Calculated properties

Calculations on tetragonal AlCuMo in I4mm, No. 107 with HSE06 yield an electronic density of states near the Fermi level (within about 0.2 eV) of 0.345 states/eV per atom and a mean magnitude of the group velocity on the Fermi surface of 5.760 10⁵ m/s.
With PET-OMat-S (machine-learned potential), we obtain for KAg3TiSe4 in P-43m an average volume per atom of 29.7 Å3/atom.
With PBEsol+DMFT, we obtain for tetragonal C3NRu4Ti4 in I4mm, No. 107 a maximum PM-phase persistent d-shell moment of 0.133 μB, a max. d-shell μ_inst of 1.582 μB and a mass enhancement factor of 1.189.
Calculations on orthorhombic Al3Ti2W in Cmmm, No. 65 with PET-OMAD-S (machine-learned potential) yield a ΔEf of -0.28 eV per atom.
With PBEsol, we obtain for orthorhombic AsGa2InN2 in Imm2, No. 44 (biaxially strained by -0.75% in the (001) plane) (remark: without LO-TO splitting) an ω_max(Γ) of 535 cm^-1.
Calculations on ZrS2 in P63mc (-3% biaxial strain in the (0001) plane) with HSE06+D3 yield an average volume per atom of 22.4 Å3/atom.
Calculations on tetragonal AlCd2LiSe4 in I-4, No. 82 (at a pressure of 8 GPa) with r2SCAN yield a static dielectric constant κ of 7.9.
With HSE06, we obtain for orthorhombic FeMn2Ni in Pmm2, No. 25 (at a pressure of 2 GPa) a minimum optical phonon frequency ω_min at the Γ point (imaginary modes negative) of 148.3 cm^-1.
With r²SCAN+SOC, we obtain for monoclinic B3N4Ti in Pm, No. 6 an electronic density of states near the Fermi level (within about 0.2 eV) of 0.193 states/eV per atom.
With optB88-vdW, we obtain for trigonal Cu3O in P-31m, No. 162 an average volume per atom of 11.1 Å3/atom.
With r²SCAN+D3(BJ)-ATM, we obtain for orthorhombic BaI2O4 in Ccce, No. 68 (remark: doubtful) a mean high-frequency relative permittivity of 4.055 and a directionally averaged long-wavelength refractive index of 2.014.
With GW (G₀W₀@r²SCAN), we obtain for rhombohedral Be2MgTe5Zn2 in R3m, No. 160 a calculated Eg^dir of 3.159 eV.
With PBEsol, we obtain for tetragonal CuGe2PdSr in I-4m2, No. 119 a ΔEf of -0.56 eV per atom.
Calculations on cubic GaIrRuV in F-43m, No. 216 (at a pressure of 3 GPa) with r2SCAN yield an electronic density of states near the Fermi level (within about 0.2 eV) of 0.666 states/eV per atom, a mean magnitude of the group velocity on the Fermi surface of 1.812 10⁵ m/s, a spin polarisation of the electronic states near the Fermi level of 97.14 % and a maximum spin magnetic moment on a single atom of 1.070 μB.
With PET-MAD-S 1.6 (machine-learned potential), we obtain for cubic AgF6Te in Fm-3m, No. 225 (biaxially strained by +2.4% in the (111) plane, cell otherwise fixed) a minimum optical phonon frequency ω_min at the Γ point (imaginary modes negative) of 62.58 cm^-1.
With HSE06, we obtain for orthorhombic PbSeSnTe in Amm2, No. 38 (biaxially strained by +1% in the (010) plane) a calculated Eg^dir of 0.859 eV.